Simulation summary

Within r2SCAN+rVV10, C<sub>13</sub>H<sub>9</sub>BCl<sub>3</sub>N in P-1 is found to have an elastic shear modulus of 4.6 GPa, an E of 12.4 GPa, a Poisson's ratio ν of 0.34, a crystallographic density D<sub>x</sub> of 1.64 g/cc, a B of 12.4 GPa and a universal anisotropy factor A<sub>U</sub> of 4.3. Within r2SCAN meta-GGA, ordered Ba<sub>0.5</sub>Ca<sub>0.5</sub>AgZn in P-3m1 is found to have an elastic shear modulus of 10.8 GPa, an E of 29.8 GPa, a Poisson's ratio ν of 0.38, a crystallographic density D<sub>x</sub> of 5.69 g/cc, a B of 38.6 GPa and a universal anisotropy factor A<sub>U</sub> of 0.27. Ca<sub>2</sub>PtCu<sub>3</sub>Ge<sub>4</sub> in P-4m2 was studied in r2SCAN meta-GGA, where its elastic shear modulus equals 28.6 GPa, its E equals 77.7 GPa, its Poisson's ratio ν equals 0.36, its crystallographic density D<sub>x</sub> equals 7.11 g/cc, its B equals 90.2 GPa and its universal anisotropy factor A<sub>U</sub> equals 0.21. Within r2SCAN meta-GGA, Ti<sub>2</sub>V<sub>3</sub>Al<sub>3</sub> in Pmmm is found to have an elastic shear modulus of 75.2 GPa, an E of 186 GPa, a Poisson's ratio ν of 0.24, a crystallographic density D<sub>x</sub> of 4.55 g/cc, a B of 116 GPa and a universal anisotropy factor A<sub>U</sub> of 2.7. MgFeGe<sub>4</sub> in I4/mcm was studied in r2SCAN meta-GGA, where its elastic shear modulus equals 61.0 GPa, its E equals 138 GPa, its Poisson's ratio ν equals 0.13, its crystallographic density D<sub>x</sub> equals 6.24 g/cc, its B equals 59.9 GPa and its universal anisotropy factor A<sub>U</sub> equals 0.58. Mo2Rh2Pt5 in C2/m was studied in r2SCAN meta-GGA, where its elastic shear modulus equals 129 GPa, its E equals 337 GPa, its Poisson's ratio ν equals 0.30, its crystallographic density D<sub>x</sub> equals 17.1 g/cc, its B equals 286 GPa and its universal anisotropy factor A<sub>U</sub> equals 0.49. Within r2SCAN meta-GGA, BaRuIrO<sub>6</sub> in P312 is found to have an elastic shear modulus of 35.7 GPa, an E of 95.4 GPa, a Poisson's ratio ν of 0.34, a crystallographic density D<sub>x</sub> of 6.46 g/cc, a B of 85.5 GPa and a universal anisotropy factor A<sub>U</sub> of 1.4. Within r2SCAN meta-GGA, SrY3In4 in P4/mmm is found to have an elastic shear modulus of 24.9 GPa, an E of 64.6 GPa, a Poisson's ratio ν of 0.30, a crystallographic density D<sub>x</sub> of 6.06 g/cc, a B of 52.9 GPa and a universal anisotropy factor A<sub>U</sub> of 3.3. YCuGa in P-6m2 was studied in r2SCAN meta-GGA, where its elastic shear modulus equals 52.2 GPa, its E equals 131 GPa, its Poisson's ratio ν equals 0.25, its crystallographic density D<sub>x</sub> equals 6.42 g/cc, its B equals 84.9 GPa and its universal anisotropy factor A<sub>U</sub> equals 0.28. CuIn<sub>3</sub>Se<sub>5</sub> in P1 was studied in r2SCAN+rVV10, where its elastic shear modulus equals 18.7 GPa, its E equals 48.1 GPa, its Poisson's ratio ν equals 0.29, its crystallographic density D<sub>x</sub> equals 5.55 g/cc, its B equals 38.0 GPa and its universal anisotropy factor A<sub>U</sub> equals 1.1. Within r2SCAN meta-GGA, ZrIr<sub>2</sub>Cu in P4/mmm is found to have an elastic shear modulus of 103 GPa, an E of 269 GPa, a Poisson's ratio ν of 0.31, a crystallographic density D<sub>x</sub> of 14.9 g/cc, a B of 235 GPa and a universal anisotropy factor A<sub>U</sub> of 0.27. Within r2SCAN+rVV10, SiSe in Cmc21 is found to have an elastic shear modulus of 20.8 GPa, an E of 50.7 GPa, a Poisson's ratio ν of 0.22, a crystallographic density D<sub>x</sub> of 3.64 g/cc, a B of 23.1 GPa and a universal anisotropy factor A<sub>U</sub> of 3.6. Ca<sub>10</sub>Sn<sub>6</sub>F in I-42m was studied in r2SCAN meta-GGA, where its elastic shear modulus equals 25.0 GPa, its E equals 61.6 GPa, its Poisson's ratio ν equals 0.23, its crystallographic density D<sub>x</sub> equals 3.74 g/cc, its B equals 37.6 GPa and its universal anisotropy factor A<sub>U</sub> equals 0.49. Within r2SCAN meta-GGA, Ni2RuRh in I-4m2 is found to have an elastic shear modulus of 134 GPa, an E of 345 GPa, a Poisson's ratio ν of 0.29, a crystallographic density D<sub>x</sub> of 11.1 g/cc, a B of 273 GPa and a universal anisotropy factor A<sub>U</sub> of 0.79. V6PtGa5 in Immm was studied in r2SCAN meta-GGA, where its elastic shear modulus equals 57.7 GPa, its E equals 152 GPa, its Poisson's ratio ν equals 0.31, its crystallographic density D<sub>x</sub> equals 8.22 g/cc, its B equals 134 GPa and its universal anisotropy factor A<sub>U</sub> equals 8.6. Within r2SCAN meta-GGA, Sc<sub>8</sub>CoAl<sub>3</sub> in P6<sub>3</sub>mc is found to have an elastic shear modulus of 48.5 GPa, an E of 119 GPa, a Poisson's ratio ν of 0.22, a crystallographic density D<sub>x</sub> of 3.34 g/cc, a B of 71.0 GPa and a universal anisotropy factor A<sub>U</sub> of 0.07.